Compound & Space group & Functional & Calculated band gap [eV] \\
\hline
Sr10Au5Bi2Sb3 & I4/mmm, no. 139 & hybrid DFT (HSE06) & 0.7 \\